Simulation summary

When Si3H8* → SiH3SiHSiH3* + H* on F-precovered, Si-terminated tetragonal WSi2(112) (14.5 F/nm²) (1.24 nm² cell) is calculated with r²SCAN+rVV10//rev-vdW-DF2 (remark: the same calculation in rev-vdW-DF2 missed its lab check on clean surfaces' barriers; the layer has a lower arrangement that the search missed; the surface itself rearranges; counts from the reactant's rearranged layer; the top may be too high, as its layer is in a higher form than the reactant's; may include a further rebuilding of the surface), the Ea,app (from the gas-phase reactant) is 0.15 eV and the ETS(covered) − ETS(clean), both relative to the gas phase is 0.36 eV. When Hf on La's site next to interstitial H in hexagonal La2O3 [P-3m1] (charge -1, spin 1/2, about Cs symmetry, nucleus: O with 4 La at 2.32 to 2.41 Å, 2.41 Å from the atom with the most spin, mean of 2 alike) is calculated with hybrid DFT (HSE06) (remark: a lower, rearranged state exists; the cell is far too small for this state), the ¹⁷O A_iso is -2.72 MHz, the anisotropic ¹⁷O hyperfine coupling constant b (A∥ = a + 2b) is -4.27 MHz, the nuclear quadrupole coupling constant of ¹⁷O is 0.98 MHz, the asymmetry parameter η is 0.72, the net unpaired spin inside the atomic Voronoi polyhedron is 0.080 electrons and the spin-up minus spin-down p occupation in the atom's PAW sphere is 0.017 electrons. When Al on Si's site next to Zr on Si's site in α-quartz SiO2 [P3221] (in its lowest form at each charge) is calculated with DD-r²SCAN (remark: the pair may not be bound; not checked against measurements), the relaxation volume of the defect with charge -1, electron chemical potential at the VBM is 30.9 Å3, the relaxation volume for q = -1, EF at the CBM is 10.2 Å3, the rate of change of the formation energy with equibiaxial tensile strain in (001), charge -1, Fermi level at the top of the valence band is -137 meV/%, the strain derivative of the defect formation energy for uniaxial stress along [100] (tensile strain positive), charge state -1, EF at the VBM, minimum over defect orientations is -92 meV/% and the max. dE_f/dε over orientations (uniaxial stress ∥ [100], tensile ε > 0, q = -1, EF = E_VBM) is -8 meV/%. We ran hybrid DFT (HSE06) on the P_Si–H complex near the Si(001)/HfSiO4 interface (3.2 Å into the Si from interface 1, the upper (001) face of Si against HfSiO4) (remark: one site in one model; one charge is only metastable; its depth differs with its charge; this method missed its lab check) and found that its Fermi energy relative to the Si VBM at which charge states +2 and +1 are equally stable is 1.14 eV. When a B substitutional complexed with a Sn substitutional in C [Fd-3m] (charge 0, spin 1/2, about C3v symmetry, nucleus: C with 4 C at 1.52 to 1.54 Å, 3.62 Å from the atom with the most spin, mean of 3 alike) is calculated with hybrid DFT (HSE06), the isotropic ¹³C hyperfine coupling constant is 14.5 MHz, the ¹³C anisotropic hyperfine parameter b (A∥ = a + 2b) is 2.21 MHz, the net unpaired spin inside the atomic Voronoi polyhedron is 0.016 electrons, the site-projected net spin of s character (PAW sphere) is 0.002 electrons and the spin-up minus spin-down p occupation in the atom's PAW sphere is 0.010 electrons. When B at the Al position complexed with a H interstitial defect in 2H-AlN (charge 0, spin 1/2, about Cs symmetry, nucleus: H with 1 N at 1.02 Å, part of the defect, 1.88 Å from the atom with the most spin) is calculated with hybrid DFT (HSE06) (remark: this charge is never the stable one), the ¹H isotropic hyperfine coupling constant is 0.68 MHz, the ¹H anisotropic hyperfine constant b (A∥ = a + 2b) is 7.68 MHz, the net unpaired spin inside the atomic Voronoi polyhedron is 0.027 electrons and the spin-up minus spin-down p occupation in the atom's PAW sphere is 0.002 electrons. We ran harmonic transition-state theory on r²SCAN+rVV10//rev-vdW-DF2 on the reaction Si2H6* + F* → SiH3SiH2* + HF* on Ru(0001) precovered with 11.8 F per nm² (1.02 nm² cell) (remark: the same calculation in rev-vdW-DF2 missed its lab check on clean surfaces' barriers; an adsorbed state may be short-lived; only an estimate, as no saddle converged) and found that its common logarithm of the rate constant of the back reaction in s⁻¹ per site, at 300 °C and unit coverages is -3.0. When one O atom on free-standing monolayer h-BN with a four-atom hole (one N and its three neighbours) is calculated with HSE06-D3(BJ) on r²SCAN+rVV10 geometries (remark: barely checked against measurements; bonds of the sheet break open), the deepest-site energy with respect to half an O2 molecule is -2.20 eV and the ΔE_trap at the deepest site (relative to a pristine-sheet adatom, negative if trapped) is -3.49 eV. We ran r²SCAN+rVV10 on the etch step (*N)2(*NH)Si(NH2) + HF(g) → (*N)(*NH)SiF(NH2) + *NH (HF breaking the Si-N back bond (to *N), with a neighbouring group of the surface as the proton's relay) on (0001) surface of β-Si3N4 with 6.0 NH2 nm⁻² and 6.0 NH nm⁻² (1.50 nm² cell) and found that its ΔE_ZPE for the reaction, from isolated reactants to product is 0.10 eV. We ran hybrid DFT (HSE06) on a V_O–2H complex near the o-Hf0.5Zr0.5O2(100)/a-SiO2 interface (1.9 Å into the amorphous SiO2 from interface 1) (remark: one site in one model; the passivant doesn't stay bonded at the defect) and found that its net spin magnetic moment in charge state 0 is 0.00 Bohr magnetons. When a top Zr atom (originally bonded to 6 F; already out on the surface, 6.4 Å from its lattice site) carrying 3 dmae (the surface has 3 F fewer; dmae = 2-dimethylaminoethoxide) on fluorinated m-ZrO2(-111), F areal density 18.0 × 10¹⁴ cm⁻² (in a rebuilt form of the surface, 1.33 nm² cell) is calculated with r²SCAN+rVV10 (remark: crowded by its periodic images; includes a rearrangement of the surface; the surface has many rebuilt forms, and lower ones may exist; the surface is metastable, as it has a lower form), the Bader charge on Zr is 2.67 e, the Σq_Bader over the ligands is -1.65 e, the Zr atom outward displacement is -0.69 Å, the shortest bond length between the Zr atom and the surface is 2.10 Å and the Nb(Zr–surface), remaining is 3. When the aqueous transformation of the reactants HCl and Al(OH)2(NHAlF2(H2O))(H2O) into the products Al(OH)2(NH2)(H2O) and AlF2Cl(H2O) (undissociated molecules at 1 mol/L in pure water, no explicit solvent) is calculated with ωB97M-V/SMD//B3LYP-D4 (remark: checked against only a few measurements), the ΔrG(25 °C) is -60.8 kJ/mol and the electronic energy of reaction is -55.6 kJ/mol. When a surface Hf atom (bonded to 6 O, and to Cl of the adsorbate; 1.1 Å below the adsorbate-free surface's top heavy atom; one of 2 alike) beside intact adsorbed AlCl3 on HfO2(-111) (monoclinic, clean surface) (coverage 0.76 per nm²) is calculated with r²SCAN+rVV10, the shortest Hf–O bond length is 2.07 Å, the largest bond length d(Hf–O) is 2.26 Å and the Hf(surface)-Cl(adsorbate) bond distance is 2.77 Å. When the reaction MoO2(acac)2* + O* → MoO2(CH3C(O)CC(CH3)O)(acac)* + OH* on Mo(110) precovered with 4.6 O per nm² (1.75 nm² cell, acac: acetylacetonate) is calculated with optB88-vdW//rev-vdW-DF2 (remark: the same calculation in rev-vdW-DF2 missed its lab check on clean surfaces' barriers), the barrier height from the separately adsorbed reactants is 1.36 eV. We ran hybrid DFT (HSE06) on Ge adatom on a freestanding 2H-MoTe2 monolayer (remark: such sites, shapes and spins missed their lab check) and found that its height of the Ge atom above the outermost atomic plane (q = +1) is 2.09 Å, its net Bader charge of Ge in the +1 charge state is 0.41 e, its total magnetic moment (spin only) in charge state 0 is 2 Bohr magnetons, its Ge–Te bond length to the nearest neighbor (q = 0) is 2.63 Å, its height of the Ge atom above the outermost atomic plane (q = 0) is 2.56 Å and its net Bader charge of Ge in the 0 charge state is 0.07 e. We ran DFT (r2SCAN) on RhAl (CsCl prototype), Σ3 (112)[1-10] symmetric tilt grain boundary, Mg on Rh site (most stable site, one solute atom per 0.87 nm²) and found that its shortest Mg–Rh interatomic distance involving the solute is 2.54 Å, its shortest Mg–Al interatomic distance involving the solute is 2.66 Å, its q_Bader of the Mg solute is 1.58 e and its volume of the Voronoi polyhedron around the Mg solute is 14.8 Å3. We ran r²SCAN+rVV10 on the short-circuited W(110)/Pca2_1-HfO2(001)/W(110) heterostructure (8 cation planes thick, bcc W strained to fit the film, abrupt single-domain model, polarization counted from cubic fluorite, with 1/2 O removed for each outermost cation at its top interface, polarized toward the top interface) (remark: not checked against measurements) and found that its change in conduction band offset at the top electrode relative to the stoichiometric interface is -0.87 eV. We ran TASK on r²SCAN+rVV10 geometries on (001)-oriented polar orthorhombic ZrO2 (space group Pca2_1) between short-circuited molybdenum-terminated MoN(0001) electrodes (8 cation planes thick, NiAs-type MoN strained to fit the film, abrupt single-domain model, polarization counted from cubic fluorite) (remark: the same calculation in HSE06 missed its lab check; the electrode is strained by up to 7.6%) and found that its Φn (P pointing away from the interface) is 1.41 eV, its electron injection barrier at the electrode to which the polarization points is 2.38 eV, its φBp at the interface where P points from the electrode into the film is 3.71 eV and its hole barrier Φh at the interface with positive bound polarization charge is 2.73 eV. We ran ωB97M-V/SMD//B3LYP-D4 on the cleavage of the B–O bond in the borosilicate glass model cluster B(OH)F-OSi(OH)3 by aqueous H3PO4 (3 further explicit waters, etchant at 1 mol/L, associative path) (remark: this method missed its lab check) and found that its free energy of the pre-reaction complex with respect to the isolated reactants at 25 °C is 13.9 kJ/mol and its Gibbs free energy change from the separated reactants to the second intermediate, an adduct, at 25 °C is 22.8 kJ/mol. We ran HISS on Te at the O position in bixbyite In2O3 [Ia-3] (net spin 1 μB at charge +3 and 0 μB at charge +2, in a metastable form at charge +2) (remark: it has rearranged away from the named sites; one charge is never the lowest (negative U); such barriers missed their lab check, and real ones can be far lower) and found that its Marcus activation energy for electron capture by the defect in charge state +3 is 0.01 eV. When an O atom (bonded to 3 Ga; 3.12 Å from the defect) at an O vacancy (charge 0; the missing O was bonded to 1 In and 3 Ga; nearest metals Ga at 1.5 Å, Ga at 2.0 Å, Ga at 2.4 Å, In at 2.5 Å and Ga at 3.2 Å) in a-InGaZnO (In:Ga:Zn = 1:4:1) is calculated with HSE06 on r²SCAN geometries (remark: such values missed their lab check; a learned potential made the glass), the ¹⁷O quadrupolar coupling constant C_Q is 4.81 MHz. We ran r²SCAN+rVV10 on the etch step *Ta + *OH + HF(g) → *Ta-F + H2O(g) (HF turning OH into H2O) on amorphous Ta2O5 slab terminated with OH at an areal density of 4.7 nm⁻² (at a site with one Ta that starts bonded to O at 1.90, O at 1.90, O at 1.90, O at 2.04, O at 2.09 and O at 2.10 Å, 1.27 nm² cell) (remark: one patch of a glass that a learned potential made; the surface is metastable, as it has a lower form) and found that its change in perpendicular dipole moment per cell from the starting surface to the end of the step (positive towards the vacuum, any evolved gas removed) is -0.22 e Å. When an O atom (bonded to 2 In and 2 Zn; 3.79 Å from the defect) at an O vacancy (charge 0; the missing O was bonded to 2 In and 2 Zn; nearest metals Zn at 1.4 Å, In at 1.8 Å, Zn at 1.9 Å, In at 2.5 Å and In at 3.5 Å) in amorphous In-Ga-Zn oxide (In:Ga:Zn = 2:1:3) is calculated with LAK on r²SCAN geometries (remark: such values missed their lab check; a learned potential made the glass), the ¹⁷O quadrupolar coupling constant C_Q is 2.42 MHz. When Au dissolved in Zr [P6_3/mmc] is calculated with DFT (r2SCAN) (remark: this method missed its lab check on differences between solutes), the activation energy for vacancy-mediated diffusion at equilibrium, referenced to the most stable site is 3.06 eV. When an O atom (bonded to 3 Ga; 2.92 Å from the defect) at an O vacancy holding two H (charge +2; as one H on metal and a hydroxyl; the missing O was bonded to 2 In and 2 Ga; nearest metals Ga at 1.9 Å, Ga at 2.4 Å, In at 2.5 Å, In at 3.0 Å and In at 3.4 Å) in a-InGaZnO (In:Ga:Zn = 2:3:1) is calculated with LAK on r²SCAN geometries (remark: such values missed their lab check; a learned potential made the glass), the ¹⁷O quadrupolar coupling constant C_Q is 6.10 MHz. When an O atom (bonded to 2 Si at 1.57 to 1.78 Å with an angle of 152°; 2.3 Å from the defect's centre; 5.6 Å into the amorphous SiO2 from the interface) at interstitial H (charge -1; 4.5 Å into the amorphous SiO2 from the interface) in a stack of amorphous Al2O3 film on amorphous SiO2 is calculated with HSE06 ΔSCF (remark: atoms' shifts narrowly missed their lab check; one small model of the interface; includes this model's interface dipole), the O 1s chemical shift from the average binding energy in the bulk-like region of the amorphous Al2O3 in the absence of the defect is -2.26 eV. When a single interstitial Au atom in a-TaB2 (relaxed from the largest voids, mean over sites) is calculated with RPBE on r²SCAN geometries (remark: the same calculation in r2SCAN missed its lab check; a learned potential made the glass; other atoms move most in some hops; single hops understate the barrier to diffusion), the minimum migration energy for one hop is 1.97 eV and the saddle-point energy of the lowest-barrier hop relative to bulk Au is 4.01 eV. When a Si dangling bond back-bonded to three Si atoms near the Si2N2O/Si(001) interface (1.0 Å into the Si from interface 2, total charge 0, reaction: Si• + H2 → Si-H + H) is calculated with HISS (remark: one path at one site in one model; an end point may not be fully relaxed; the same calculation in HSE06 missed its lab check), the reaction energy referenced to isolated reactants, with the products fully separated is 1.16 eV. We ran r²SCAN + Kubo-Greenwood on PBEsol geometries on zirconium atoms randomly occupying scandium lattice sites in intermetallic Al3Sc [Pm-3m] (12.0 per 100 lattice sites, or 48% of the Sc sites, atoms at rest, averaged over directions) (remark: the extrapolation to zero broadening is over 20% unsure) and found that its ρ0 is 10.6 μΩ·cm and its ρ_res/c (c = defect concentration) is 0.88 μΩ cm per % of sites. When interstitial O in amorphous In-Ga-Zn oxide (In:Ga:Zn = 10:1:1) (mean over sites) is calculated with DFT (r2SCAN) (remark: a learned potential made the glass; not checked against measurements; it may sooner change its charge at most sites; a lower hop is often missed), the lowest single-hop barrier (charge -2, the spare oxide ion moves on) is 0.94 eV and the lowest single-hop barrier (charge 0, the O-O bond passes to another pair of O) is 1.05 eV. When an ordered monolayer of the carboxylic acid C11H5F17O2 (R-COOH → RCOO* + ½ H2, R = 1H,1H,2H,2H-perfluorodecyl) on clean Co(0001) (2.72 molecules per nm², 1 per cell) is calculated with rev-vdW-DF2, the number of gauche defects in the chains is 0 per cell, the number of adsorbate–surface bonds averaged over the molecules is 2 per molecule and the mean molecule–substrate oxygen–cobalt bond distance is 1.97 Å. When zinc blende Zn0.67Mg0.33O doped with 8.33% Ca on the cation sites (stress-free, one quasi-random Zn28Mg16Ca4O48 cell) is calculated with r²SCAN+rVV10, the V per cation is 24.18 Å3.